At the DFT-r2SCAN level, Cr1 O2 Sn1 (R-3m, #166) shows a shear modulus of 66 GPa and a Young's modulus of 173 GPa.

At the DFT-r2SCAN level, Ge3 Zr5 (P63/mcm, #193) shows a shear modulus of 80 GPa and a Young's modulus of 200 GPa.

At the DFT-r2SCAN level, In2 Ni3 O8 (C2/m, #12) shows a shear modulus of 68 GPa and a Young's modulus of 182 GPa.

At the r2SCAN+U level, Al1 Ca24 Co5 O36 (P-3, #147) shows a shear modulus of 66 GPa and a Young's modulus of 168 GPa.

At the DFT-r2SCAN level, Al1 Au2 In1 (P21/m, #11) shows a shear modulus of 22 GPa and a Young's modulus of 61 GPa.

At the r2SCAN+rVV10 level, Eu2 In2 N1 Sr2 (I41/amd, #141) shows a shear modulus of 30 GPa and a Young's modulus of 72 GPa.

According to DFT-PBEsol, Cu4 Y1 Zn2 (I4/mmm, #139) has a shear modulus of 43 GPa and a Young's modulus of 116 GPa.

At the r2SCAN+rVV10 level, CsCl-type LaIn (Pm-3m, #221) shows a shear modulus of 23 GPa and a Young's modulus of 60 GPa.

At the DFT-r2SCAN level, wurtzite LiBr shows a shear modulus of 7 GPa and a Young's modulus of 19 GPa. Experiment gives LiBr (NaCl structure, Fm-3m) a Young's modulus of 37.67 GPa (polycrystal, 298 K, Voigt-Reuss-Hill average of single-crystal constants, from single-crystal elastic constants). Experiment gives LiBr (rock salt, Fm-3m) a shear modulus of 15.06 GPa (295 K, Hill average of single-crystal elastic constants, ultrasonic pulse).

At the r2SCAN+U level, Ca12 Fe8 Ge1 O48 Si3 Zr8 (I-4, #82) shows a shear modulus of 64 GPa and a Young's modulus of 164 GPa.

According to DFT-r2SCAN, Ag2 Cd1 Sc1 (Fm-3m, #225) has a shear modulus of 28 GPa and a Young's modulus of 77 GPa.

At the DFT-r2SCAN level, Co4 Ga3 Zr1 (R-3m, #166) shows a shear modulus of 78 GPa and a Young's modulus of 202 GPa.

At the DFT-r2SCAN level, Ag32 Cr1 Sc31 (Im-3m, #229) shows a shear modulus of 32 GPa and a Young's modulus of 85 GPa.

According to DFT-r2SCAN, B1 Co1 Fe1 (Fmmm, #69) has a shear modulus of 148 GPa and a Young's modulus of 375 GPa.

At the r2SCAN+U level, Cr1 F4 Na2 (P21/c, #14) shows a shear modulus of 24 GPa and a Young's modulus of 61 GPa.

At the r2SCAN+U level, thortveitite-type Mn2P2O7 (C2/m, #12) shows a shear modulus of 53 GPa and a Young's modulus of 139 GPa.